Simulation summary

## La$_{3}$BiIn$_{4}$O$_{12}$ [#6]
r²SCAN-L results
remark: doubtful: it includes the strain energy of another functional's geometry
formation energy referenced to the Pnma phases of BiInO$_{3}$ and LaInO$_{3}$: 1.854 meV/atom

## ZrTiCoPd, (110) film, about 8 Å thick (on the ordered crystal's own axes), with Ni for the outermost Co
DFT-HSE06 results
DOS within ~0.2 eV of E$_{F}$: 0.621 states/eV per atom

## GeSi$_{2}$ [#69], neutral Ge monovacancy (VGe) (next to 2 Ge and 2 Si), 60-atom host supercell, Si-rich regime
PET-OMat-S (machine-learned potential) results
E$_{f}$: 2.88 eV

## La$_{3}$Sn$_{4}$Bi [#140], substitutional Ga on the Sn site (GaSn), substituted fraction x = 1/16
r²SCAN+SOC results
DOS within ~0.4 eV of E$_{F}$: 0.531 states/eV per atom

## ScAgSe2 [P212121]
DFT-PBEsol results
E$_{form}$: -1.08 eV atom⁻¹

## NaCl-type SnSe, substitutional As on the Sn site (AsSn), substituted fraction x = 1/16
DFT-PBEsol results
remark: doubtful
ΔE$_{sub}$: 1.38 eV

## SrGeOSe2 [P212121]
BEEF-vdW results
CBM effective mass: 0.34 m_e

## InGa$_{2}$AlAs$_{4}$ [#121], substitutional Pb on the Ga site (PbGa), substituted fraction x = 1/10
DFT-PBEsol results
ΔE$_{sub}$: 1.49 eV

## LaPdGa [#187], substitutional Hg on the Ga site (HgGa), substituted fraction x = 1/12
TM results
DOS within ~0.4 eV of E$_{F}$: 0.780 states/eV per atom

## L12 Ni$_{3}$Sn [#221], substitutional Zr on the Sn site (ZrSn), substituted fraction x = 1/8
AM05 results
DOS within ~0.4 eV of E$_{F}$: 0.803 states/eV per atom

## β-ZrSi [Cmcm], Pb substituting for Si, 1 in 12
HISS results
DOS within ~0.4 eV of E$_{F}$: 0.268 states/eV per atom

## Cr2GaC MAX phase [P63/mmc]
PBEsol+DMFT results
largest local d moment surviving at long times in the paramagnet: 0.366 μ_B
max. d-shell μ$_{inst}$: 1.948 μ_B

## BaAl$_{2}$Ti$_{2}$O$_{8}$(10$\bar{1}$1) surface [#147], film 4.1 angstroms in thickness
HSEsol+SOC results
computed band gap: 5.58 eV

## TiNb(1 1 0) surface [#221], film 13.7 angstroms in thickness
DFT-PBEsol results
computed band gap: 0.00 eV

## NbMn$_{8}$Ru$_{3}$ [#156], neutral Ru on the Mn site (RuMn) (site 2 of 4), cell size N$_{atoms}$ = 36
DFT-r2SCAN results
DOS within ~0.4 eV of E$_{F}$: 1.063 states/eV per atom

## CoPS [P21/c], (110) surface, 11.3 Å film
HISS results
valence band maximum below the vacuum level: 5.31 eV

## scheelite-type KRuO$_{4}$(1 0 0) surface, film 8.5 angstroms in thickness
DFT-r2SCAN results
⟨d$_{NN}$⟩: 1.877 Å
slab thickness d between the centres of the outermost atoms: 8.308 Å
shortest nearest-neighbor distance: 1.691 Å

## Ta$_{2}$IrGa$_{3}$ [#194]
N12 results
remark: doubtful: the average over energy may be far from the value at the Fermi level itself, and can even change the other way
DOS within ~0.4 eV of E$_{F}$: 0.509 states/eV per atom

## Ga$_{5}$Al$_{3}$As$_{8}$ [#160]
HSEsol results
computed largest E$_{g}$ near the Fermi energy: 1.539 eV
computed HOMO-LUMO gap: 1.539 eV

## CrPdP(10$\bar{1}$0) surface [#189], film 5.5 angstroms in thickness
HISS results
workfunction: 4.31 eV

## Co$_{2}$PtSi$_{2}$, film with its surfaces parallel to the (100) planes, ≈13-Å-thick layer with the outermost Co substituted by Ir, indices in the ordered crystal's lattice basis
HISS results
DOS within ~0.2 eV of E$_{F}$: 0.408 states/eV per atom

## Tl$_{2}$Cu$_{2}$GeTe$_{4}$(1 1 0) surface [#42], film 4.1 angstroms in thickness
DFT-r2SCAN results
specific surface energy: 0.26 J m-2

## NaCl-type NpS
DFT (LDA) results
DOS within ~0.2 eV of E$_{F}$: 3.099 states/eV per atom
avg. Fermi velocity v$_{F}$: 1.063 10⁵ m/s
degree of spin polarisation around E$_{F}$: 79.51 %
highest spin magnetic moment among all atomic sites: 3.117 μ_B
observed: ordered moment = 0.9 μB (for Np, 4.2 K)

## MgZnTe2 [Pna21], (010) surface, 4.4 Å film
r²SCAN+D3(BJ)-ATM results
computed direct gap E$_{g}$,dir: 3.418 eV